First-principles data

gas-phase reaction B(NiPr2)3 → BH(NiPr2)2 + iPrN=CMe2 / ωB97M-V//PBE0-D3(BJ) (remark: not checked against measurements) / activation enthalpy at 298 K (one step) 252.4 kJ/mol / Gibbs energy of activation at 298 K and 1 bar (one step) 250 kJ/mol / Gibbs energy of activation at 500 K and 1 bar (one step) 248 kJ/mol / Gibbs energy of activation at 700 K and 1 bar (one step) 245 kJ/mol
gas-phase reaction Ti(NEtMe)(OMe)3 → TiH(OMe)3 + MeN=CHMe / r2SCAN-D4//PBE0-D3(BJ) (remark: not checked against measurements; the saddle lies below the separated products) / activation enthalpy at 298 K (one step) 172.8 kJ/mol
formation of SiHCl2SiHF2 from SiH2Cl2 and SiF2 via gas-phase insertion / r2SCAN-D4//ωB97X-D3(BJ) (remark: the same calculation in ωB97M-V missed its lab check on activation energies) / activation enthalpy at 298 K (from separated reactants, singlet path) 78.3 kJ/mol
gas-phase reaction Hf(CH3)2Cp2 + cyclo[OSiH2OSiH2OSiH2OSiH2] → Hf(OSiH2OSiH2OSiH2OSiH2CH3)(CH3)Cp2, second reactant: a molecular model of a siloxane ring of four Si; surface modeled: silica / r2SCAN-D4//ωB97X-D3(BJ) (remark: not checked against measurements) / activation enthalpy at 298 K (from separated reactants, singlet path) 73.9 kJ/mol
the gas-phase silylation Ru(Me-amd)2(CO)2 + SiH4 → Ru(Me-amd)(SiH3)(CO)2 + HMe-amd, HMe-amd: N,N'-dimethylacetamidine, Me-amd: N,N'-dimethylacetamidinate / PBE0-D3(BJ)//ωB97X-D3(BJ) (remark: not checked against measurements) / activation enthalpy at 298 K (from separated reactants, singlet path) 44.2 kJ/mol
the gas-phase reaction CoCp(CO) + SiH3OH → CoH(OSiH3)Cp(CO), second reactant: a molecular model of a lone silanol, in its smallest model; surface modeled: silica / PW6B95-D3(BJ)//ωB97X-D3(BJ) (remark: not checked against measurements) / activation enthalpy at 298 K (from separated reactants, triplet path) 123.3 kJ/mol
gas-phase reaction AsH2Cl → AsH + HCl / ωB97M-V//PBE0-D3(BJ) (remark: not checked against measurements; spin-contaminated; the products need a change of spin) / activation enthalpy at 298 K (one step) 228.8 kJ/mol / Gibbs energy of activation at 298 K and 1 bar (one step) 225 kJ/mol / Gibbs energy of activation at 500 K and 1 bar (one step) 222 kJ/mol / Gibbs energy of activation at 700 K and 1 bar (one step) 220 kJ/mol
gas-phase reaction Hf(CH3O)(MeCp)2(CH3) + HOSiH2OSiH2OH → Hf(OSiH2OSiH2OH)(CH3O)(MeCp)(CH3) + MeCpH, second reactant: a molecular model of a pair of neighbouring silanols; surface modeled: silica; MeCpH: 1-methylcyclopentadiene / r2SCAN-D4//ωB97X-D3(BJ) (remark: not checked against measurements; a proton relay through the neighboring OH wasn't searched, and can be far lower) / activation enthalpy at 298 K (from separated reactants, singlet path) 7.9 kJ/mol
the gas-phase reaction HN(CH3)2 + cyclo[OSiH2OSiH2OSiH2] → CH3N(CH3)SiH2OSiH2OSiH2OH, second reactant: a molecular model of a siloxane ring of three Si; surface modeled: silica / ωB97M-V//ωB97X-D3(BJ) (remark: not checked against measurements) / activation enthalpy at 298 K (from separated reactants, singlet path) 79.9 kJ/mol
gas-phase reaction BCl2(OEt) → BHCl2 + MeCHO / ωB97M-V//PBE0-D3(BJ) (remark: not checked against measurements) / activation enthalpy at 298 K (one step) 235.3 kJ/mol / Gibbs energy of activation at 298 K and 1 bar (one step) 236 kJ/mol / Gibbs energy of activation at 500 K and 1 bar (one step) 236 kJ/mol / Gibbs energy of activation at 700 K and 1 bar (one step) 236 kJ/mol
gas-phase reaction BH2(NEt2) → BH2(NHEt) + C2H4 / PBE0-D3(BJ) (remark: not checked against measurements) / activation enthalpy at 298 K (one step) 352.7 kJ/mol / activation entropy at 298 K and 1 bar (one step) 16 J/(mol K)
the gas-phase reaction CF3CHCHC(CF3)O → CF2CCHC(CF3)O + HF / r2SCAN-D4//PBE0-D3(BJ) (remark: the same calculation in ωB97M-V missed its lab check on main-group barriers) / activation enthalpy at 298 K (one step) 289.2 kJ/mol
gas-phase reaction Zr(OMe)3(OiPr) → ZrH(OMe)3 + Me2CO / PBE0-D3(BJ)//ωB97M-V (remark: not checked against measurements; the saddle lies below the separated products) / activation enthalpy at 298 K (one step) 182.9 kJ/mol
gas-phase reaction Ti(C5Me5)(OtBu)3 → Ti(C5Me5)(OH)(OtBu)2 + Me2C=CH2 / r2SCAN-D4//PBE0-D3(BJ) (remark: not checked against measurements) / activation enthalpy at 298 K (one step) 204.4 kJ/mol
gas-phase reaction Hf(NiPr2)4 → Hf(NHiPr)(NiPr2)3 + propene / PBE0-D3(BJ) (remark: not checked against measurements) / activation enthalpy at 298 K (one step) 267.2 kJ/mol / activation entropy at 298 K and 1 bar (one step) -11 J/(mol K)
silylation channel of the gas-phase ScBr3 + Si2H6 reaction leading to Sc(SiH3)Br2 + SiH3Br / r2SCAN-D4//ωB97X-D3(BJ) (remark: not checked against measurements; the saddle lies below the separated products) / activation enthalpy at 298 K (from separated reactants, singlet path) 88.0 kJ/mol
reaction TaCl5(g) + SiH3N(CH3)2(g) → Ta(N(CH3)2)Cl4(g) + SiH3Cl(g) (ligand exchange) / PBE0-D3(BJ)//ωB97X-D3(BJ) (remark: not checked against measurements) / activation enthalpy at 298 K (from separated reactants, singlet path) 10.2 kJ/mol
gas-phase reaction Al(CH3CH(CH3)O)(CH3)2 + HOSiH2OSiH2OH → Al(OSiH2OSiH2OH)(CH3)2 + CH3CH(CH3)OH, path: proton relay through the neighboring OH; second reactant: a molecular model of a pair of neighbouring silanols; surface modeled: silica / ωB97M-V//ωB97X-D3(BJ) (remark: not checked against measurements; the saddle lies below the separated products; the direct proton transfer may be lower) / activation enthalpy at 298 K (from separated reactants, singlet path) -105.3 kJ/mol
gas-phase protolysis Rh(cod)Cp + N2H4 → Rh(NH2NH)(cod) + CpH, cod: 1,5-cyclooctadiene / r2SCAN-D4//ωB97X-D3(BJ) (remark: the same calculation in ωB97M-V missed its lab check on activation energies; the saddle lies below the separated products) / activation enthalpy at 298 K (from separated reactants, singlet path) 92.1 kJ/mol
O-atom transfer WOCl4(g) + CO(g) → WCl4(g) + CO2(g) / r2SCAN-D4//ωB97X-D3(BJ) (remark: the same calculation in ωB97M-V missed its lab check on activation energies; part of the path wasn't followed, so the barrier may be higher; a far lower saddle may exist; strong spin-orbit coupling is left out) / activation enthalpy at 298 K (from separated reactants, singlet path) 123.7 kJ/mol
gas-phase reaction MnCp2 + NH3 → MnCp(NH2) + CpH / CCSD(T)//PBE0-D3(BJ) (remark: not checked against measurements; the saddle lies below the separated products; a ground state's spin is unsure; the barrier from the reactants' complex may be much higher) / activation enthalpy at 298 K (one step, from separated reactants) 71.3 kJ/mol
gas-phase reaction HCl + SiF(OSiH3)3 → HF + SiCl(OSiH3)3, second reactant: a molecular model of a fluoride; surface modeled: silica / PW6B95-D3(BJ)//ωB97X-D3(BJ) (remark: not checked against measurements) / activation enthalpy at 298 K (from separated reactants, singlet path) 155.6 kJ/mol
the gas-phase reaction ZnHF → Zn + HF / PBE0-D3(BJ) (remark: not checked against measurements) / activation enthalpy at 298 K (one step) 269.4 kJ/mol / activation entropy at 298 K and 1 bar (one step) 19 J/(mol K)
the gas-phase reaction CH3C(O)OH + cyclo[OSiH2OSiH2] → CH3C(O)OSiH2OSiH2OH, second reactant: a molecular model of a siloxane ring of two Si; surface modeled: silica / r2SCAN-D4//ωB97X-D3(BJ) (remark: not checked against measurements) / activation enthalpy at 298 K (from separated reactants, singlet path) -40.8 kJ/mol